Calculated properties

- cubic FeAlCa$_{6}$O$_{2}$ [Fm$\bar{3}$m]: r²SCAN calculated E$_{g}$ 0.00 eV
- trigonal Fe$_{2}$SrSe$_{6}$ [P$\bar{3}$1m]: HSE06 calculated E$_{g}$ 0.00 eV